First-principles data

## cubic Y₂O₃, F-for-O substitution
hybrid DFT (HSE06) results
nearest-neighbour F–Y distance, charge state +1: 2.35 angstrom
magnitude of the F displacement from its lattice site for defect charge +1: 0.06 angstrom
nearest-neighbour F–Y distance, charge state 0: 2.34 angstrom
magnitude of the F displacement from its lattice site for defect charge 0: 0.08 angstrom
nearest-neighbour F–Y distance, charge state -1: 2.25 angstrom
magnitude of the F displacement from its lattice site for defect charge -1: 0.31 angstrom